DFT results

We ran DFT-PBEsol on KNaThCl6 in Cm and found that its average Th-site bond length (6 nearest neighbors) is 2.672 Å.